DFT results

RbAcMo2O8 (space group P4/nnc) by r2SCAN meta-GGA → average QTAIM atomic volume of Rb 27.1 Å³, average QTAIM atomic volume of Ac 21.3 Å³, average QTAIM atomic volume of Mo 10.9 Å³, average QTAIM atomic volume of O 17.0 Å³
NaPuO(AsO4) (space group C2/c) by r2SCAN+U → average QTAIM atomic volume of Na 9.9 Å³, average QTAIM atomic volume of Pu 16.5 Å³, average QTAIM atomic volume of As 7.9 Å³, average QTAIM atomic volume of O 17.6 Å³